transition-state theory on r2SCAN+rVV10 (no better than guessing on published processes) gives the initial uptake of tricarbonyl(trimethylenemethane)ruthenium after the inhibitor hexafluoroacetylacetone (enol) (100 Pa; a layer with a one-molecule gap in each cell wherever it stays) on clean TiN(100) versus NH2/NH-terminated amorphous Si3N4 (4.3 and 4.3 nm⁻², respectively) (precursor pressure of 10 Pa) (remark: this method missed its lab check on sticking probabilities; first steps on ideal surfaces, not a film's selectivity; one patch of a glass that a learned potential made; the limits are for a further step that takes 1 s or no time; the slab has a lower form; this approach missed its lab check on selectivity; uptake on Si3N4 may be too low; uptake on TiN(100) is rough) a lower limit of log10 of the uptake rate on TiN(100) over that on Si3N4 (150 °C) of -11.0, a lower limit of log10 of the uptake rate on TiN(100) over that on Si3N4 (250 °C) of -11.4, a lower limit of log10 of the uptake rate on TiN(100) over that on Si3N4 (350 °C) of -11.6, a upper limit of log10 of the uptake rate on TiN(100) over that on Si3N4 (150 °C) of -0.3, a upper limit of log10 of the uptake rate on TiN(100) over that on Si3N4 (250 °C) of 1.9 and a upper limit of log10 of the uptake rate on TiN(100) over that on Si3N4 (350 °C) of 2.4.
r2SCAN+rVV10 predicts that Sb_4/α-Al2O3(0001) (clean surface) (prior to any reaction with the substrate) (remark: this method missed its lab check; the flat form isn't level) has an energy of the heaped or upright form less the flat-lying form of -0.41 eV.
r2SCAN+rVV10 predicts that the reaction Al-O + H2O → Al-OH + H-O of one molecule with one Al-O bond in Zr2Al2O7 (amorphous) (at one 1.81 Å bond picked as typical, with the attacked Al bonded to 5 O, and the leaving O to 1 Al and 2 Zr at angles of 112° and 133° to the bond, at the transition state) (remark: a learned potential made the glass; other bonds change too; the attacked bond doesn't fully break; a higher saddle may lie on the way) has a distance from the attacked Al to the leaving O of 1.90 Å, a distance from the attacked Al to the molecule's O of 2.15 Å, a distance from the molecule's O to the transferred H of 1.42 Å and a distance from the leaving O to the transferred H of 1.07 Å.
RPBE//rev-vdW-DF2 gives the reaction Ru(EtCp)2* + O* → Ru(EtCp)* + cyclo[C(CH2CH3)(O)CHCHCHCH]* on Ru(0001) (remark: this method puts whole depositions too far uphill) a reaction energy (each species adsorbed separately) of -0.30 eV.
optB88-vdW//r2SCAN+rVV10 gives an inhibitor layer of butanal (bound by butanal → C4H7O* + ½ H2) on W(110) (clean surface) (1.48 nm² of surface per supercell) (remark: r2SCAN+rVV10 missed its lab check on layers' densities and losses) a saturation coverage (until sites run out or further molecules gain over 2.0 eV less than the first) of 4.7 molecules per nm².
r2SCAN with semicore states gives a Ga atom (bonded to 4 O at 1.82 to 1.86 Å) in amorphous InGaZnO4 quenched at 3 K/ps (non-defective cell, melt-quench realization 3) (remark: such values missed their lab check; a learned potential made the glass) a quadrupole coupling C_Q of ⁷¹Ga of 13.1 MHz.
transition-state theory on r2SCAN+rVV10 predicts that the reaction [CH2O3S]H* + RuO4 → [CH2O3S]ORuO2(OH)* at a full inhibitor layer of methanesulfonic acid (bound by MeSO3H + OH* → CH3SO3* + H2O; 3.4 per nm²), less one molecule per cell, on amorphous SiO2 surface bearing 4.1 OH groups per nm² (in-plane cell area 1.45 nm², pressure of the gas 10 Pa) (remark: not checked against measurements; an unconfirmed saddle; one patch of a glass that a learned potential made; the slab has a lower form; with estimated vibrations) has a log10 of the net rate per site in s⁻¹, ignoring competing reactions (150 °C) of -9.9, a log10 of the net rate per site in s⁻¹, ignoring competing reactions (250 °C) of -8.0 and a log10 of the net rate per site in s⁻¹, ignoring competing reactions (350 °C) of -6.8.
r2SCAN+rVV10 predicts that the reaction N-H* + MoCl5 → N-MoCl4* + HCl at a full inhibitor layer of butylamine (bound by BuNH2 → C4H11N*; 1.7 per nm²) on amorphous Si3N4 with surface densities of 4.3 NH2 and 4.3 NH per nm² (1.16 nm² of surface per supercell) (remark: not checked against measurements; its edge-sharing tetrahedra may be unusually reactive; one patch of a glass that a learned potential made; the separated products may be too high; the slab has a lower form) has a reaction energy (from the separated reactants to the separated products) of -1.41 eV.
r2SCAN meta-GGA gives an unsupported (110) film with a thickness of 0.67 nm, made of Mo (Im-3m) (3 ML, T = 300 K, I ∥ [1-1-1], atomic-sphere projection) a share of the ballistic conductance (layer 1 from the top) of 39.6 % and a share of the ballistic conductance (layer 2 from the top) of 20.8 %.
HISS predicts that amorphous indium zinc oxide (2:1 In:Zn) with one O replaced by N (at an O site with original In–O bond lengths of 2.09, 2.09 and 2.12 Å) (remark: a learned potential made the glass; not checked against measurements, and a related check on crystals missed; one site in one model; includes a lasting rearrangement of the glass) has a transition level below conduction band (+1/-1) of 0.27 eV and a transition level above valence band (+1/-1) of 2.47 eV.
PBEsol on r2SCAN geometries predicts that the model's 3 Hf atoms bonded to eight O in the amorphous HfO2 in a stack of metal-insulator-metal structure with Pt(111) electrodes and an amorphous HfO2 dielectric (remark: atoms' shifts narrowly missed their lab check; one small model of the interface; the stack has a lower, rebuilt form; the shift's zero is unsure by a few tenths of an eV; the frozen core made Hf's shifts 21% too large in test molecules) has a mean initial-state Hf 4f binding-energy shift (relative to the mean line 3 to 5.5 Å from the metal in the amorphous HfO2) of 0.01 eV, a lowest initial-state Hf 4f binding-energy shift (relative to the mean line 3 to 5.5 Å from the metal in the amorphous HfO2) of -0.33 eV and a highest initial-state Hf 4f binding-energy shift (relative to the mean line 3 to 5.5 Å from the metal in the amorphous HfO2) of 0.38 eV.
HSE06 hybrid DFT gives C on S's site in wurtzite CdS (P63mc) a zero phonon line (hole capture at charge -1) of 1.18 eV, a relaxation energy (hole capture at charge -1) of 0.51 eV, a mean phonon energy (hole capture at charge -1) of 23 meV, a lower bound on the Huang Rhys factor (hole capture at charge -1) of 22.4, a classical barrier to nonradiative capture (hole capture at charge -1) of 0.21 eV and an emission peak if radiative (hole capture at charge -1) of 0.66 eV.
optB88-vdW//rev-vdW-DF2 predicts that the reaction C2H6* → C2H5* + H* on Co/Si-terminated CoSi2(110) (remark: the same calculation in rev-vdW-DF2 missed its lab check) has an activation barrier from the adsorbed reactant of 1.00 eV and an energy of the transition state relative to the gas-phase reactant of 0.69 eV.
transition-state theory on PBE0-D3(BJ) predicts that the gas-phase reaction TaI5 + SiH4 → TaHI4 + SiH3I (remark: not checked against measurements) has a log10 of the rate per molecule in s⁻¹ under 100 Pa of the co-reactant (200 °C) of -3.2, a log10 of the rate per molecule in s⁻¹ under 100 Pa of the co-reactant (300 °C) of -2.2 and a log10 of the rate per molecule in s⁻¹ under 100 Pa of the co-reactant (400 °C) of -1.4.
a collision-limit estimate on CCSD(T)//PBE0-D3(BJ) gives the gas-phase reaction InCl2 → InCl + Cl (remark: not checked against measurements) a log10 of an upper bound on the high-pressure rate constant in s⁻¹ (200 °C) of -3.0, a log10 of an upper bound on the high-pressure rate constant in s⁻¹ (300 °C) of 0.2 and a log10 of an upper bound on the high-pressure rate constant in s⁻¹ (400 °C) of 2.4.
optB88-vdW//r2SCAN+rVV10 gives the reaction [C5H7O2]* + MoF6 → F* + [C5H7O2]MoF5* at a full inhibitor layer of acetylacetone (enol) (bound by Hacac → C5H7O2* + ½ H2; 3.4 per nm²) on bare TiN(100) (1.78 nm² cell) (remark: not checked against measurements; from a constrained structure, not a true saddle; its electronic state is in doubt; the adsorbed precursor is ionized, so this holds only at about one per cell) an activation barrier (from the adsorbed state) of 3.12 eV.